DFT results

compound, space group, theory, K0 [GPa]
orthorhombic Ir2Nb3B4, "Immm, #71", r2SCAN meta-GGA, 293
triclinic Zr6Ba2N9, "P-1, #2", r2SCAN meta-GGA, 150
tetragonal Mg9BaRb17OF35, "I4mm, #107", r2SCAN+rVV10, 54
tetragonal PtZn2O4, "P4122, #91", r2SCAN meta-GGA, 179
YCo4B4, P42/nmc, r2SCAN meta-GGA, 235
monoclinic Hf8N, "P2/m, #10", r2SCAN meta-GGA, 127
monoclinic Mn5Y6CaO18, "P21, #4", r2SCAN+U, 170
Li6SbAs, I41/amd, r2SCAN meta-GGA, 36
trigonal MgCa2O3, "P-3m1, #164", r2SCAN meta-GGA, 129
tetragonal GaNi4Si7, "I-42m, #121", r2SCAN meta-GGA, 164
tetragonal Al8Os8Ru8Ti6CsAs2, "P4/mmm, #123", r2SCAN meta-GGA, 121
triclinic PbFe7(SO4)8(OH)7·H2O, "P1, #1", r2SCAN+U+rVV10, 63
orthorhombic SnInI3, "Pnma, #62", r2SCAN meta-GGA, 12
trigonal V3Sr3Ba2O13, "P-3, #147", r2SCAN+U, 69
orthorhombic Cu4ThLi, "Cmmm, #65", r2SCAN meta-GGA, 98
R-niobium pentoxide, "C2/m, #12", r2SCAN+rVV10, 167
tetragonal AlAuCu, "I4mm, #107", DFT-LDA, 163
cubic indium tungstate (In2W3O12), "P213, #198", r2SCAN meta-GGA, 43
orthorhombic Mg2CuBS4, "Pmn21, #31", r2SCAN meta-GGA, 77
Co2TaAl, P4/mmm, r2SCAN meta-GGA, 202
Ba5LaZn2Ta4O18, P3, r2SCAN meta-GGA, 158
orthorhombic Ni2Fe, "Immm, #71", r2SCAN meta-GGA, 203
monoclinic Hf2Y3RbO9, "P21, #4", r2SCAN+rVV10, 133
tetragonal TiY2NaO5Cl, "P4/nmm, #129", r2SCAN+rVV10, 99
trigonal Ni7Li2O8, "P-3m1, #164", r2SCAN+U, 181
tetragonal Pt2Ca9O9, "I4/mmm, #139", r2SCAN meta-GGA, 117
TlVO3, Pnma, r2SCAN meta-GGA, 14
monoclinic Zr4Zn3CuN8, "Cm, #8", r2SCAN meta-GGA, 181
CuMgBeAlS4, I-4, r2SCAN meta-GGA, 81
LaY3N4, P4/nmm, r2SCAN meta-GGA, 130
Zr2B2C, R-3m, r2SCAN meta-GGA, 233
orthorhombic Sc5As2, "Cmcm, #63", GGA-PBEsol, 83